Calculated properties

DFT-PBE run on Sn₃S₄Se₂, P substitutional on S (P_{S}) (site 2 of 4) in a sheet, 1 in every 12 substituted (remark: doubtful) finished: workfunction = 6.1 eV
DFT-PBEsol run on InAlSb₂ [R3m, No. 160], neutral Sb vacancy (V_{Sb}) (next to 3 Al and 1 In), relative to the pure elements, supercell of 28 atoms finished: energy of formation = 3.0 eV
PET-OMat-S (machine-learned potential) run on FeGeNi₄O₈ [F4̄3m, No. 216] (remark: not the ground state) finished: G_Hill = 61.24 GPa, VRH Young's modulus = 163.6 GPa, highest Gamma-point phonon wavenumber of the calculated cell = 650.4 cm-1, mixing energy relative to FeNi₂O₄ and GeNi₂O₄ in the Fd3̄m structure = 9.845 meV atom⁻¹, Hill-averaged Poisson ratio = 0.335, longitudinal sound velocity vl (polycrystalline) = 6.628 km/s
HSE06@PBE run on WMo₃Se₈ [Pmm2, No. 25], neutral W on the Mo site (W_{Mo}) (site 1 of 3), 24-atom simulation cell finished: calculated largest energy gap near the Fermi level = 1.218 eV, calculated energy gap between occupied and unoccupied states = 1.218 eV
GFN1-xTB (tight binding) run on Si₂GeC [P4̄m2, No. 115] finished: volume per atom = 16 Å^3/atom
DFT-PBE run on boron nitride, free-standing 2D crystal finished: calculated energy gap = 4.7 eV
PBE0@PBE run on bismuth telluride [R3̄m, No. 166], free-standing 2D crystal, 1-layer slab finished: electron affinity = 3.9 eV; vs measured: Bi2Te3 (R-3m): electron affinity 5.2 eV
PBE+D3(BJ) run on Ga₄Al₂N₃P₃ [P3m1, No. 156], Cd substitutional on Ga (Cd_{Ga}) (site 1 of 4), 1 in every 12 substituted (remark: doubtful) finished: total spin magnetic moment of the cell = 0.000 μB, maximum local spin moment = 0.000 μB
PBE0@PBE run on cassiterite (tin dioxide), (001) surface, d_slab = 4.8 Å finished: electron affinity = 5.2 eV; vs measured: SnO2 (P42/mnm): electron affinity 4.8 eV
DFT (LDA) run on Sc₂Pb [P6₃/mmc, No. 194], (101̄0) surface, d_slab = 4.4 Å finished: workfunction = 4.0 eV
DFT-PBE run on ScTaB4 [Pmmm], neutral Sc-on-Ta antisite, under -1.5% of biaxial strain in the (001) plane ({10-10} on the underlying hexagonal axes), 24-atom cell finished: DOS within ~0.4 eV of EF = 0.149 states/eV per atom
DFT-r2SCAN run on Fe2PtNi9 [P4/mmm] finished: net magnetization = 1.1 μB/atom
PBE+D3(BJ) run on 3R-niobium disulfide [R3m, No. 160], free-standing 2D crystal, 2L finished: DOS within ~0.2 eV of EF = 0.848 states/eV per atom
DFT-PBEsol run on Mg₂SnSiN₄ [I4̄, No. 82] finished: elastic tensor component C13 = 131.2 GPa, elastic tensor component C33 = 185.5 GPa, elastic tensor component C44 = 124.3 GPa, Hill-averaged Poisson ratio = 0.284, longitudinal sound velocity vl (polycrystalline) = 7.712 km/s, S-wave velocity of the polycrystalline material = 4.234 km/s
DFT-PBEsol run on calcium nitride chloride [R3̄m, No. 166] finished: a = 3.614 Å, c-axis length = 19.58 Å, mass density = 2.916 g cm⁻³, average nearest-neighbor distance = 2.543 Å, shortest interatomic distance = 2.417 Å; vs measured: a = 3.666, c = 19.711 Å
DFT-PBE run on copper indium sulfide [P3m1, No. 156], (112̄0) surface, d_slab = 5.9 Å finished: specific surface energy = 0.3 J m⁻²
SevenNet-0 (machine-learned potential) run on InAl₂GaO₆ [Cm, No. 8] finished: volume per atom = 11 Å^3/atom
DFT-PBE run on GaInAsSb [R3m, No. 160], neutral In vacancy (V_{In}), 28-atom simulation cell finished: average outward breathing displacement of the defect's nearest neighbours = -0.231 Å, largest host-atom relaxation distance = 0.290 Å
DFT-PBEsol run on CaMgO₄ [P2₁/c, No. 14] finished: incompressibility = 113 GPa
r²SCAN+D3(BJ) run on Ge₃Si [Imm2, No. 44], (010) surface, H-passivated thin film, t = 6.5 Å finished: calculated energy gap = 1.1 eV
SCAN run on dhcp Al [P63/mmc], neutral Al vacancy (site 1 of 2), 36-atom cell, from the pure elements (remark: doubtful: it includes the strain energy of another functional's geometry) finished: energy of formation = 0.8 eV
DFT-PBEsol run on SnSi5C6 [P3m1], neutral Si vacancy (site 1 of 5), 48-atom cell finished: average outward breathing displacement of the defect's nearest neighbours = 0.244 Å, largest host-atom relaxation distance = 0.373 Å
DFT-HSE06 run on beta-copper(I) iodide [P6₃mc, No. 186] finished: calculated energy gap = 2.7 eV; vs measured: CuI (F-43m): band gap 3.0 eV
DFT (LDA) run on Bi3SbTe6 [P1] finished: calculated largest energy gap near the Fermi level = 0.285 eV, calculated energy gap between occupied and unoccupied states = 0.285 eV